Simulation summary

| Compound | Case | Functional | Remark | Overall reaction energy per atom removed [eV] |
|---|---|---|---|---|
| HfF4(100) | reaction Hf* + 4 F* + 2 HCOOH(g) → Hf vacancy + HfF2(HCOO)2(g) + 2 HF(g) at a top Hf atom (originally bonded to 6 F), 1.52 nm² cell | RPBE//r2SCAN+rVV10 | r2SCAN+rVV10 missed its lab check on which materials etch | 1.59 |
| α-AlF3(01-12) with one added AlF3 unit | reaction Al* + 3 F* + 3 CH4(g) → Al(CH3)3(g) + 3 HF(g) at the added Al atom (originally bonded to 5 F), 1.92 nm² cell | rev-vdW-DF2//r2SCAN+rVV10 | r2SCAN+rVV10 missed its lab check on which materials etch | 8.58 |